DFT results

- initially bare Ge(100), with buckled dimers (p(2×2)), then modified (added Br: 6.3 per nm²), recoil ejection of GeBr from the surface, kick along the outward normal to the group GeBr as a whole, which has 3 Ge-Ge bonds to the surface and whose Ge lies 2.18 Å below the highest atom, 1.28 nm² cell at 0 K, one trajectory after a recoil of 7.012 eV: r2SCAN molecular dynamics maximum retarding force on the recoiling GeBr fragment 3.46 eV/Å, Δz of GeBr at F_max 1.00 Å, off-normal angle of the GeBr trajectory as it gets clear of the surface 14 degrees, lateral kinetic energy of GeBr as it clears the surface 0.03 eV, internal kinetic energy E_kin,int of GeBr on clearing the surface 0.30 eV, slab kinetic energy as GeBr clears the surface 0.74 eV